Computed values

Within r2SCAN shifted to the HSE06 gap, CoCr2SeS3 [Imm2] is found to have a real part of the refractive index for E ∥ a at 589 nm of 4.34, a refractive index along the b axis at 589 nm of 4.21 and an index of refraction for c-polarized light (589 nm) of 4.66. Within r2SCAN+rVV10 shifted to the HSE06 gap, Mg3AsP [#11] is found to have a 589 nm refractive index along an indicatrix axis inclined at 33° to a of 2.77, a n(589 nm) at 29° from c of 2.84 and a refractive index along the b axis at 589 nm of 2.84. Eu2MgH6 [#164] was studied in r2SCAN shifted to the HSE06 gap, where its index of refraction at 589 nm for light polarized perpendicular to the c-axis equals 2.72 and its index of refraction for c-polarized light (589 nm) equals 3.21. Within r2SCAN shifted to the HSE06 gap, SrAgIrF6 [#163] is found to have an index of refraction at 589 nm for light polarized perpendicular to the c-axis of 1.74 and an index of refraction for c-polarized light (589 nm) of 1.70. Within r2SCAN+rVV10 shifted to the HSE06 gap, RbPuTe4 [#125] is found to have an index of refraction at 589 nm for light polarized perpendicular to the c-axis of 3.92 and an index of refraction for c-polarized light (589 nm) of 2.63. Within r2SCAN+U shifted to the HSE06 gap, Rb2LiVCl6 [C2/m] is found to have a 589 nm refractive index along an indicatrix axis inclined at 21° to a of 1.75, a refractive index along the b axis at 589 nm of 1.76 and a n(589 nm) at 40° from c of 1.77. Within r2SCAN+rVV10 shifted to the HSE06 gap, Ge3As2Se6 [#166] is found to have an index of refraction at 589 nm for light polarized perpendicular to the c-axis of 5.11 and an index of refraction for c-polarized light (589 nm) of 6.54. K2AgAuH6 [#139] was studied in r2SCAN shifted to the HSE06 gap, where its index of refraction at 589 nm for light polarized perpendicular to the c-axis equals 3.05 and its index of refraction for c-polarized light (589 nm) equals 2.23. CsK3Cd2Sn2 [Pm] was studied in r2SCAN shifted to the HSE06 gap, where its n(589 nm) at 23° from c equals 2.88, its refractive index along the b axis at 589 nm equals 3.93 and its 589 nm refractive index along an indicatrix axis inclined at 38° to a equals 4.45. MgCdSe2 [#8] was studied in r2SCAN+rVV10 shifted to the HSE06 gap, where its n(589 nm) at 3° from c equals 2.40, its refractive index along the b axis at 589 nm equals 2.41 and its refractive index at 589 nm nearly normal to the bc plane equals 2.43. M-antimony(III) oxide fluoride was studied in r2SCAN+rVV10 shifted to the HSE06 gap, where its real part of the refractive index for E ∥ a at 589 nm equals 1.98, its refractive index along the b axis at 589 nm equals 1.97 and its index of refraction for c-polarized light (589 nm) equals 2.05. Within r2SCAN+rVV10 shifted to the HSE06 gap, FrTl3Cl8 [#164] is found to have an index of refraction at 589 nm for light polarized perpendicular to the c-axis of 1.76 and an index of refraction for c-polarized light (589 nm) of 1.84. C17H13FO4S [P-1] was studied in r2SCAN+rVV10 shifted to the HSE06 gap, where its 589 nm refractive index along an indicatrix axis inclined at 19° to a equals 1.61, its RI at 589 nm (vibration direction 33° from b) equals 1.96 and its n(589 nm) at 27° from c equals 2.46. Ca2PdCl8 [#12] was studied in r2SCAN+rVV10 shifted to the HSE06 gap, where its 589 nm refractive index along an indicatrix axis inclined at 23° to a equals 2.24, its refractive index along the b axis at 589 nm equals 2.46 and its n(589 nm) at 26° from c equals 2.87. InVCl2F [#123] was studied in r2SCAN+U shifted to the HSE06 gap, where its index of refraction at 589 nm for light polarized perpendicular to the c-axis equals 2.15 and its index of refraction for c-polarized light (589 nm) equals 2.16. RaMn2P2 [#139] was studied in r2SCAN shifted to the HSE06 gap, where its index of refraction at 589 nm for light polarized perpendicular to the c-axis equals 3.73 and its index of refraction for c-polarized light (589 nm) equals 3.70.